Randomly placed B atoms on Si sites in CoSi in P213 (6.2 per 100 lattice sites, or 12% of the Si sites, begun with parallel moments) was studied in r²SCAN on PBEsol geometries (remark: this functional tends to overestimate metals' moments), where its mean absolute local magnetic moment equals 0.11 μ_B and its largest local magnetic moment magnitude equals 0.77 μ_B.